* bare tetragonal SrTiO3(001), TiO2-ended, ordered monolayer of the sulfonic acid C6H6O3S (R-SO3H → RSO3* + H*, R = phenyl, H* on a surface anion), 3.3 molecules per nm², 1 per cell: r2SCAN+rVV10 on rev-vdW-DF2 geometries (remark: this kind of calculation missed its lab check; such changes were mostly too negative) change in work function on coating (the step in the vacuum level, with no band bending) -1.00 eV
* bare rutile SnO2(110), ordered monolayer of the carboxylic acid C7HF5O2 (R-COOH → RCOO* + H*, R = pentafluorophenyl, H* on a surface anion), 3.11 molecules per nm², 2 per cell: BEEF-vdW on rev-vdW-DF2 geometries (remark: this kind of calculation missed its lab check; sensitive to the slab's thickness; such changes were mostly too negative) change in work function on coating (the step in the vacuum level, with no band bending) -0.54 eV
* (111) face of bare rhodium, ordered monolayer of the thiol C2H6S (R-SH → RS* + ½ H2, R = ethyl), molecules packed at 4.6 per nm², 2 to a cell: rev-vdW-DF2 (remark: this kind of calculation missed its lab check; such changes were mostly too negative) change in work function on coating -1.76 eV
* clean (100) facet of TiN, ordered monolayer of the alcohol C12H26O (R-OH → RO* + ½ H2, R = dodecyl), molecules packed at 3.74 per nm², 1 to a cell: r2SCAN+rVV10 on rev-vdW-DF2 geometries (remark: this kind of calculation missed its lab check; such changes were mostly too negative) change in work function on coating 0.16 eV
* (111) face of bare platinum, ordered monolayer of the phosphonic acid C7H9O3P (R-PO(OH)2 → RPO3H* + ½ H2, R = benzyl), molecules packed at 4.28 per nm², 2 to a cell: optB88-vdW on rev-vdW-DF2 geometries (remark: this kind of calculation missed its lab check; such changes were mostly too negative; noisy by about 0.05 eV) change in work function on coating -1.78 eV
* clean (110) facet of NiAl, ordered monolayer of the carboxylic acid C5H10O2 (R-COOH → RCOO* + ½ H2, R = butyl), molecules packed at 4.33 per nm², 1 to a cell: r2SCAN+rVV10 on rev-vdW-DF2 geometries (remark: this kind of calculation missed its lab check; such changes were mostly too negative) change in work function on coating -2.01 eV
* bare α-Al2O3(1-102), ordered monolayer of the amine C18H39N (R-NH2 → RNH2*, R = octadecyl), 2.74 molecules per nm², 2 per cell: BEEF-vdW on rev-vdW-DF2 geometries (remark: this kind of calculation missed its lab check; such changes were mostly too negative) change in work function on coating (the step in the vacuum level, with no band bending) -1.82 eV
* adsorbate-free wurtzite-structure ZnO(10-10), ordered monolayer of the thiol C11H25NS (R-SH → RS* + H*, R = 11-aminoundecyl, H* on a surface anion), molecules packed at 4.47 per nm², 3 to a cell: BEEF-vdW on rev-vdW-DF2 geometries (remark: this kind of calculation missed its lab check; such changes were mostly too negative) change in work function on coating (the step in the vacuum level, with no band bending) -1.56 eV
* (111) face of bare aluminum, ordered monolayer of the alcohol C8H18O (R-OH → RO* + ½ H2, R = octyl), molecules packed at 3.63 per nm², 1 to a cell: rev-vdW-DF2 (remark: this kind of calculation missed its lab check; such changes were mostly too negative; a thicker slab binds a little more weakly) change in work function on coating -1.41 eV
* (111) face of bare palladium, ordered monolayer of the amine C6H7N (R-NH2 → RNH2*, R = phenyl), molecules packed at 3.81 per nm², 2 to a cell: rev-vdW-DF2 (remark: this kind of calculation missed its lab check; r2SCAN+rVV10's magnetism here may be an artefact; such changes were mostly too negative) change in work function on coating -2.16 eV
* bare Co(0001), ordered monolayer of the carboxylic acid C8H8O2 (R-COOH → RCOO* + ½ H2, R = benzyl), 3.17 molecules per nm², 1 per cell: r2SCAN+rVV10 on rev-vdW-DF2 geometries (remark: this kind of calculation missed its lab check; such changes were mostly too negative) change in work function on coating -1.25 eV
* (110) face of bare tantalum, ordered monolayer of the carboxylic acid C7H6O2 (R-COOH → RCOO* + ½ H2, R = phenyl), molecules packed at 5.21 per nm², 2 to a cell: rev-vdW-DF2 (remark: this kind of calculation missed its lab check; such changes were mostly too negative; a carboxylate has bent over, and binds through its carbon too) change in work function on coating -1.28 eV